PBEsol run on chalcopyrite P2SiZn in I-42d, #122, -1.6% biaxial strain in the (001) plane finished: average volume per atom = 18 A^3/atom
MACE-MPA-0 (machine-learned potential) run on Ba3SrPd4Te4 in C2, +0.75% biaxial strain in the (010) plane finished: average volume per atom = 30 A^3/atom
PBEsol run on AlIn3P2Sb2 in Cm, #8 (remark: doubtful) finished: harmonic mean of the directional hole effective masses = 0.096 m_0
PBEsol run on R-Nb2O5 in C2/m, +2% biaxial strain in the (010) plane, other dimensions held finished: calculated lowest direct bandgap = 2.772 eV; vs observed: unstrained Nb2O5 (orthorhombic, Pbam): band gap 3.5 eV
PET-OMat-S (machine-learned potential) run on CoFe2Ni5 in Pmmm, #47, -1.2% uniaxial strain along [001] finished: E(ε) − E(0) = 0.678 meV/atom, uniaxial stress (tension positive) = -1.626 GPa
PBEsol run on Hf2IrSi2 in C2/m, #12 finished: average DOS within approximately ±0.2 eV of the Fermi level = 0.464 states/eV per atom
r²SCAN+rVV10 run on Al6Ga2Mn in P-62m, #189, +2% uniaxial strain along [0001], other dimensions held finished: E(ε) − E(0) = 2.715 meV/atom, uniaxial stress (tension positive) = 2.624 GPa
WC run on Pb5SeTe5Zn in P3m1, #156 (remark: doubtful: it includes the strain energy of another functional's geometry) finished: heat of formation = -0.3 eV atom⁻¹
r2SCAN run on AgCu3Rh2 in P4/mmm, #123 finished: calculated band gap E_g = 0.0 eV
r²SCAN0+SOC run on CsPZn in P-6m2, #187 finished: calculated band gap E_g = 2.3 eV
r²SCAN+D3(BJ) run on Bi4SSeTe4 in P2/m, #10, -1.5% uniaxial strain along [010] finished: average volume per atom = 32 A^3/atom
PBEsol run on LaLuO3 in Pnma finished: calculated lowest direct bandgap = 4.162 eV; vs observed: optical gap 5.6 eV (perovskite)
MS1 run on F6FeLi in R-3, #148 finished: total magnetic moment per atom = 0.4 Bohr magnetons per atom
MS2 run on Al4Cu2Ni in Cmmm, #65 (remark: doubtful: it includes the strain energy of another functional's geometry) finished: heat of formation = -0.3 eV atom⁻¹
MACE-MPA-0 (machine-learned potential) run on Co4MnPt in P2/m, #10, +4.5% uniaxial strain along [100] finished: average volume per atom = 13 A^3/atom
LDA run on Cl6MnRu in C2/m, #12 (remark: doubtful: it includes the strain energy of another functional's geometry) finished: heat of formation = -0.9 eV atom⁻¹